When Al$_4$C$_6$Cr$_3$ (R-3m) (on the lattice of Al4Ta3C6) is calculated with DFT-PBE, the mean nearest-neighbour (NN) spacing is 2.069 Å and the mean bond length between the Cr site and its 6 nearest neighbours is 2.224 Å.
We ran DFT-PBEsol on Co$_3$Ir (P-6m2) (+2% biaxial strain in the (0001) plane, other dimensions held) and found that its mean nearest-neighbour (NN) spacing is 2.485 Å, its shortest Co–neighbor distance in the first coordination shell is 2.449 Å and its maximum distance from Co to its first-shell neighbors is 2.633 Å.
We ran DFT-PBEsol on AsBiGaP (Pmm2) (on the lattice of LuGaPAs) and found that its mean nearest-neighbour (NN) spacing is 2.447 Å and its mean bond length between the Bi site and its 4 nearest neighbours is 2.745 Å.
We ran DFT-PBE on CdHgSe$_2$ (P3m1) (+1.5% uniaxial strain along [1-100], other dimensions held) and found that its mean nearest-neighbour (NN) spacing is 2.710 Å, its shortest Se–neighbor distance in the first coordination shell is 2.704 Å and its maximum distance from Se to its first-shell neighbors is 2.730 Å.
We ran DFT-r2SCAN on GeSi$_7$Sn$_2$ (Imm2) (+4.5% shear strain between [001] and [100]) and found that its mean nearest-neighbour (NN) spacing is 2.411 Å, its shortest Si–neighbor distance in the first coordination shell is 2.364 Å and its maximum distance from Si to its first-shell neighbors is 2.580 Å.
We ran DFT-PBE on AlB$_5$N$_6$ (R3) (+2% uniaxial strain along [0001], other dimensions held) and found that its mean nearest-neighbour (NN) spacing is 1.601 Å, its shortest Al–neighbor distance in the first coordination shell is 1.819 Å and its maximum distance from Al to its first-shell neighbors is 1.827 Å.
We ran DFT-PBE on AlAs$_3$GaIn (Imm2) (-1.5% uniaxial strain along [010], other dimensions held) and found that its mean nearest-neighbour (NN) spacing is 2.513 Å, its shortest In–neighbor distance in the first coordination shell is 2.622 Å and its maximum distance from In to its first-shell neighbors is 2.634 Å.
We ran DFT-PBE on InO$_7$ScZn$_4$ (P6$_3$/mmc) (on the lattice of Zn4InGaO7) and found that its mean nearest-neighbour (NN) spacing is 1.981 Å and its mean bond length between the Sc site and its 5 nearest neighbours is 2.002 Å.
When O$_6$PbSrTi$_2$ (P4/mmm) (+2.25% biaxial strain in the (001) plane, other dimensions held) is calculated with DFT-PBEsol, the mean nearest-neighbour (NN) spacing is 2.136 Å, the shortest Pb–neighbor distance in the first coordination shell is 2.820 Å and the maximum distance from Pb to its first-shell neighbors is 2.823 Å.
When a two-dimensional structure of MoS$_3$Se$_3$W$_2$ (+3.6% uniaxial strain in its plane, at right angles to a shortest lattice vector, other dimensions held) is calculated with DFT-r2SCAN, the mean nearest-neighbour (NN) spacing is 2.457 Å, the thickness d from the bottommost to the topmost atom is 3.355 Å, the shortest Se–neighbor distance in the first coordination shell is 2.533 Å and the maximum distance from Se to its first-shell neighbors is 2.579 Å.
We ran DFT-PBEsol on Fe$_3$NiP$_4$ (Pm) (+3% uniaxial strain along [100], other dimensions held) and found that its mean nearest-neighbour (NN) spacing is 2.217 Å, its shortest Ni–neighbor distance in the first coordination shell is 2.234 Å and its maximum distance from Ni to its first-shell neighbors is 2.750 Å.
We ran DFT (LDA) on NbO$_4$Y (P-4m2) (at 6 GPa) (remark: doubtful) and found that its mean nearest-neighbour (NN) spacing is 2.063 Å and its shortest O–neighbor distance in the first coordination shell is 1.991 Å.
We ran DFT-PBEsol on O$_6$Ti$_3$V (Pm) (+2% uniaxial strain along [010], other dimensions held) and found that its mean nearest-neighbour (NN) spacing is 1.976 Å, its shortest O–neighbor distance in the first coordination shell is 1.920 Å and its maximum distance from O to its first-shell neighbors is 2.143 Å.
We ran DFT-PBE on BaMnSb$_2$ (I4/mmm) (+1% biaxial strain in the (001) plane, other dimensions held) and found that its mean nearest-neighbour (NN) spacing is 3.068 Å, its shortest Sb–neighbor distance in the first coordination shell is 2.746 Å and its maximum distance from Sb to its first-shell neighbors is 3.185 Å.
We ran DFT-r2SCAN on CGeSi$_6$ (Cm) (-3.6% biaxial strain in the (100) plane, other dimensions held) and found that its mean nearest-neighbour (NN) spacing is 2.099 Å, its shortest Si–neighbor distance in the first coordination shell is 1.898 Å and its maximum distance from Si to its first-shell neighbors is 2.369 Å.
We ran DFT-PBEsol on AuPd$_3$ (Pm-3m) (on the lattice of Cu3Au) and found that its mean nearest-neighbour (NN) spacing is 2.626 Å and its mean bond length between the Pd site and its 12 nearest neighbours is 2.626 Å.
When Al$_2$In$_5$N$_7$ (C2) (+1.6% biaxial strain in the (001) plane, other dimensions held) is calculated with DFT-PBEsol, the mean nearest-neighbour (NN) spacing is 2.028 Å, the shortest In–neighbor distance in the first coordination shell is 2.160 Å and the maximum distance from In to its first-shell neighbors is 2.206 Å.
We ran DFT-r2SCAN on MgS$_3$Sn (P1) (on the lattice of MgTiS3) and found that its mean nearest-neighbour (NN) spacing is 2.460 Å and its mean bond length between the Sn site and its 6 nearest neighbours is 2.547 Å.
We ran DFT-PBE on InGa2AlO6 (R3) (+1.5% biaxial strain in the (0001) plane, other dimensions held) and found that its mean nearest-neighbour (NN) spacing is 1.970 Å, its shortest Al–neighbor distance in the first coordination shell is 1.909 Å and its maximum distance from Al to its first-shell neighbors is 2.038 Å.
When BaSrZr2O6 (Pmm2) is calculated with DFT-PBEsol (remark: doubtful), the mean nearest-neighbour (NN) spacing is 2.216 Å.
We ran DFT-PBE on CN$_4$TaW$_4$ (P-6m2) (+3% biaxial strain in the (0001) plane, other dimensions held) and found that its mean nearest-neighbour (NN) spacing is 2.237 Å, its shortest Ta–neighbor distance in the first coordination shell is 2.266 Å and its maximum distance from Ta to its first-shell neighbors is 2.266 Å.
We ran DFT-r2SCAN on S$_6$SeZn$_7$ (Imm2) (-1.5% biaxial strain in the (001) plane, other dimensions held) and found that its mean nearest-neighbour (NN) spacing is 2.315 Å, its shortest Zn–neighbor distance in the first coordination shell is 2.304 Å and its maximum distance from Zn to its first-shell neighbors is 2.413 Å.
When MnSeTeZn (R-3m) (on the lattice of CdMnSeTe) is calculated with DFT (LDA), the mean nearest-neighbour (NN) spacing is 2.653 Å and the mean bond length between the Zn site and its 6 nearest neighbours is 2.891 Å.
We ran DFT-r2SCAN on BaPb$_3$ (R-3m) (-2.25% biaxial strain in the (0001) plane, other dimensions held) and found that its mean nearest-neighbour (NN) spacing is 3.352 Å, its shortest Pb–neighbor distance in the first coordination shell is 3.153 Å and its maximum distance from Pb to its first-shell neighbors is 4.075 Å.